DFT results

compound; system; method; remark; C 1s binding energy (referenced to the vacuum level of the adsorbate-free surface, calibrated to one measured line) [eV]
amorphous SiO2 with 4.1 OH groups/nm²; "C atom (in C8H20HfO4; bonded to 2 H, O and C; C-O 1.41 Å, C-C 1.52 Å; one of 3 alike) of reacted Hf(OEt)4 (split into C6H15HfO3 (on O) and C2H5O (on Si)), adsorbed at a surface density of 0.34 × 10¹⁴ per cm²"; HSE06 ΔSCF on r2SCAN+rVV10 geometries; "its lab check passed, but had no case like this; one small patch, and a learned potential made the glass; the surface is metastable, as it has a lower form; other products may be lower"; 291.40